{"formula": "Bi3SnO7", "sg": "C2221", "xc": "r²SCAN", "ΔE_f [eV per atom]": -1.35}